Calculated properties

## hydroxylated α-quartz SiO₂(0001) (9.7 geminal OH/nm²), surface O atom (bonded to Si; accepting an H bond from N, accepting an H bond from O; 0.1 Å above the adsorbate-free surface's top heavy atom) beside intact adsorbed HNMe2, adsorbed at a surface density of 0.70 × 10¹⁴ per cm²
PBEsol ΔSCF on r²SCAN+rVV10 geometries results
remark: its lab check passed, but had no case like this
core-level O 1s binding energy (from the vacuum level of the adsorbate-free surface, calibrated to one measured line): 536.29 eV
core-level O 1s binding-energy shift (relative to the substrate's own line): -1.68 eV